r²SCAN+rVV10 predicts that Mg-doped tetragonal (P42/nmc) HfO<sub>2</sub> with Mg on 6.25% of cation sites and compensating vacancies on 3.12% of O sites (clamped to the polar phase's (001) plane at -2% biaxial strain, in its own lowest orientation, one quasi-random Hf30Mg2O62 cell) (remark: the tetragonal cell is distorted, and is tetragonal only on average) has a mean Born effective charge of Mg of 2.24 e, a mean Born effective charge of Hf of 5.16 e and a mean Born effective charge of O of -2.57 e.